First-principles data

| Compound | Symmetry | Functional | abs(C$_Q$) for Ir [MHz] | Highest NQR transition frequency for Ir [MHz] |
|---|---|---|---|---|
| LaIrAl$_{11}$ | C2/m, no. 12 | r2SCAN | 56.5 | 29.2 |
| YTi$_2$CoIr | I4mm, no. 107 | r2SCAN | 191 | 95.3 |